Simulation summary

An In atom (bonded to 6 O at 2.13 to 2.35 Å) in amorphous InGaZnO₄ with a low mass density of 5.24 g cm⁻³ (pristine, quenched model 7) was studied in HSE06 on r2SCAN geometries (remark: such values missed their lab check, which had only other elements; a learned potential made the glass), where its ¹¹⁵In quadrupole coupling C_Q (eQV_zz/h) equals -173 MHz.